DFT results

1. O vacancy with added H and F near the interface of monoclinic HfO2(001) on amorphous SiO2, 0.7 Å into the monoclinic HfO2 from interface 1: r²SCAN (remark: one site in one model; this method missed its lab check) bond length O-H (q = +2) 0.962 Å, ωe of the O-H stretch, charge state +2 3810 cm-1, anharmonic O–H stretch-mode frequency at charge state +2 3643 cm-1, harmonic ω(O-D) at charge state +2 2774 cm-1, ν_anh(O-D), charge +2 2684 cm-1
2. O vacancy with added H and F near the interface of amorphous SiO2 on amorphous InGaZnO4, 2.2 Å into the amorphous InGaZnO4 from interface 1: r²SCAN (remark: one site in one model; this method missed its lab check) bond length O-H (q = +2) 1.020 Å, ωe of the O-H stretch, charge state +2 2647 cm-1, harmonic ω(O-D) at charge state +2 1927 cm-1
3. Ge dangling bond backed by Ge_2O, with added OH, in the interface region of GeO2 on a Ge(001) substrate, 0.8 Å into the Ge from interface 1: r²SCAN (remark: one site in one model; the passivant also bonds to other atoms; its depth differs with its charge; this method missed its lab check) bond length O-H (q = 0) 0.982 Å, ωe of the O-H stretch, charge state 0 3442 cm-1, anharmonic O–H stretch-mode frequency at charge state 0 3189 cm-1, harmonic ω(O-D) at charge state 0 2506 cm-1, ν_anh(O-D), charge 0 2373 cm-1